Calculated properties

θ-CuAl2 (211) twin boundary with W replacing Al (solute coverage of 2.71 nm⁻²) was studied in r2SCAN meta-GGA (remark: may include another fault beside the boundary), where its shortest W-Al contact equals 2.61 Å, its shortest W-Cu contact equals 2.73 Å, its Bader charge on the tungsten solute equals -1.50 e and its Δδn (normal expansion, relative to clean GB) equals -0.01 Å.